Computed values

r2SCAN + T-matrix gives an Alᵢ center in zinc-blende gallium monoarsenide (charge +1) (remark: not checked against measurements; the defect's scattering is probably a little low; a charged defect's resonance can depend on the cell's size) a lowest-lying phonon scattering resonance frequency, phase-shift derived, sharp or broad of 1.7 THz.